Simulation summary

InGa2BAs4 [#8]
functional: mBEEF
remark: doubtful: the gap is so narrow that the bands may be inverted
CBM effective mass: 0.05 m_0

Pd4NiAlP [#123], Zn_Pd defect, 1 of 16 replaced
functional: r²SCAN+rVV10
near-Fermi-level density of states (DOS, window half-width ≈ 0.4 eV): 0.312 states/eV per atom

TiNb2Ru3 [#123], (110) facet, slab thickness = 10.7 Å
functional: r²SCAN+SOC
calculated energy band gap: 0.0 eV

Ag2AlGaS2Te2 [C2]
functional: HSE
volume per atom: 26 Å³ per atom

CoAgAl2 [P-3m1], (10-10) surface, 9.8 Å film
functional: GAM
E_vac − E_F: 4.2 eV

ordered MgMnTe0.5Se1.5 [#42]
functional: WC
remark: not the ground state
magnetization M: 1.2 Bohr magnetons per atom

PdAu2Cu2Zn2 [C2/m], (001) surface, 6.3 Å film
functional: HSE
near-Fermi-level density of states (DOS, window half-width ≈ 0.2 eV): 0.296 states/eV per atom

CaRuSn [#129], (100) facet, slab thickness = 11.3 Å
functional: LDA
remark: doubtful: it includes the strain energy of another functional's geometry
surface energy per unit area: 1.4 J/m²

Al4N3P [P3m1], neutral P-on-Al antisite (site 4 of 4), 32-atom cell
functional: r²SCAN
largest host-atom relaxation distance: 0.638 angstrom

Ca3Bi2Sb [#193], (10-10) facet, slab thickness = 7.2 Å
functional: GGA-PBEsol
E_vac − E_F: 3.5 eV

Ca3Sn [#176]
functional: PBEsol+D3(BJ)
near-Fermi-level density of states (DOS, window half-width ≈ 0.2 eV): 0.350 states/eV per atom

ordered Cd0.25Hg0.5Zn0.25S [#156], (11-20) facet, slab thickness = 4.0 Å
functional: HSE
calculated energy band gap: 2.7 eV